Simulation summary

compound	symmetry	case	method	remark	result	measured
Y3GaAlN5	R3m, No. 160	-	r2SCAN	-	volume per atom 15 A^3/atom	-
Fe2Ni3	I4/mmm, No. 139	-	EAM (force field)	without LO-TO splitting	ω_max(Γ) 291 cm^-1	-
Rb5AuI4	I4/mmm, No. 139	-	r2SCAN	-	cell length a 5.187 Å; unit-cell parameter c 36.59 Å; D_calc 3.818 g/cc; mean distance to the closest neighbouring atom 3.618 Å; shortest I nearest-neighbour distance 3.627 Å; maximum distance from I to its first-shell neighbors 3.730 Å	-
ZrNb2N	P4/nmm, No. 129	-	HSE06	-	volume per atom 15 A^3/atom	-
PNO2F6	C2/m, No. 12	external pressure of 3 GPa	r2SCAN+rVV10	-	volume per atom 10 A^3/atom	-
strontium gallate	Pnma, No. 62	-	r2SCAN+D3(BJ)-ATM	-	low-frequency dielectric constant 15	SrGa2O4 (phase not stated): static permittivity 9.2 (ceramic, at microwave frequency, sintered at 1275 C)
Cs2RbTlCl4	I4/mmm, No. 139	-2% uniaxial deformation along [001]	r2SCAN	-	theoretical band-gap energy 4.4 eV	-
Pd3Zn	Pm-3m, No. 221	-	SCAN	doubtful	density of states within about 0.2 eV of the Fermi energy 0.980 states/eV per atom	-
La3Cu2	Fmmm	-	HSE12s	-	density of states within about 0.4 eV of the Fermi energy 0.992 states/eV per atom	-
BaPdGe3	I4mm, No. 107	external pressure of 0.5 GPa	PBEsol	-	min. optical phonon freq. at Γ (imag. as negative) 99.36 cm^-1	-
LaCuGa2Al	Imm2	-	r2SCAN	-	volume per atom 19 A^3/atom	-
Sn4PbGeSi2	I-4	-	PET-OMat-S (machine-learned potential)	-	volume per atom 31 A^3/atom	-
SmIrPt	Imma, No. 74	at the lattice parameters of LaIrPt	r2SCAN+SOC	-	total magnetic moment per atom 1.8 μB per atom	-
Fe2Ni3Cu	P4/mmm, No. 123	-	r2SCAN	without LO-TO splitting	ω_max(Γ) 298 cm^-1	-
TaRh	P4/mmm, No. 123	-	PBEsol	-	Debye temperature ΘD from the average sound velocity 334.8 K	-
MnPtBr6	R-3, No. 148	-	r2SCAN	-	highest zone-center phonon frequency of the computed cell 218.8 cm^-1	-
Ti2SnS6	P-3m1, No. 164	-	rVV10	-	min. optical phonon freq. at Γ (imag. as negative) 23.32 cm^-1	-
TiHfZn4	F-43m, No. 216	at the lattice parameters of TiNbZn4	HSE12	-	density of states within about 0.2 eV of the Fermi energy 0.230 states/eV per atom; spin polarization ratio near the Fermi energy -2.01 %; maximum site-projected spin moment 1.628 μB	-
MgCu2Ga	P4/mmm, No. 123	-	SOGGA	-	c13 94.38 GPa; c33 111.5 GPa; c44 68.46 GPa; ν_VRH 0.327; vL (polycrystal) 4.824 km/s; speed of sound (shear waves, polycrystal) 2.448 km/s	-
VCrNi8	P4/m, No. 83	-	PBEsol+DMFT	-	largest long-lived d-shell local moment in the paramagnetic state 1.000 μB; largest equal-time local magnetic moment of any d shell 2.348 μB; m*/m_band 1.662	-
CsKO2Cl	Cm, No. 8	-	PBEsol	-	E_form -1.3 eV/atom	-
Pb3Sn3S2Se4	P-3m1, No. 164	-	SOGGA11-X	-	theoretical minimum vertical band gap 1.458 eV	-
SrPbLaTaO6	Cm, No. 8	-	HSE06	-	theoretical band-gap energy 4.3 eV	-
Ta2WB2	P4/mbm	-	PBEsol	-	density of states within about 0.2 eV of the Fermi energy 0.222 states/eV per atom; modulus of rigidity (Hill average) 222.6 GPa; Young's modulus E in the Hill approximation 538.1 GPa; c11 623.7 GPa; c12 132.1 GPa; c13 179.2 GPa	-
AgIn2AsS2	I-4m2, No. 119	external pressure of 2 GPa	HSE06	without LO-TO splitting	ω_max(Γ) 310 cm^-1	-
tetragonal barium tungsten oxide	-	-	HSE06	-	theoretical band-gap energy 6.3 eV	-
Tl2SCl6	Fm-3m, No. 225	-	HSE06	-	cell length a 9.967 Å; D_calc 4.384 g/cc; mean distance to the closest neighbouring atom 2.579 Å; ⟨dNN⟩ for Cl 2.307 Å	-
CaLaN4	C2, No. 5	-	PBEsol	-	vL (polycrystal) 5.283 km/s; speed of sound (shear waves, polycrystal) 2.779 km/s; Debye temperature ΘD from the average sound velocity 388.2 K	-
Y2SbTe	P4/mmm, No. 123	-	PBEsol	-	E_form -1.3 eV/atom	-
PbCdSnS3	P3m1, No. 156	+0.75% (0001) biaxial strain	PBEsol	-	volume per atom 23 A^3/atom	-
RhNiAg4	Pmmm, No. 47	at the lattice parameters of RhPdAg4	r2SCAN	doubtful; without LO-TO splitting	ω_max(Γ) 174 cm^-1	-
CrRu2Sn	R-3m	-	optB86b-vdW	-	total magnetic moment per atom 0.0 μB per atom	-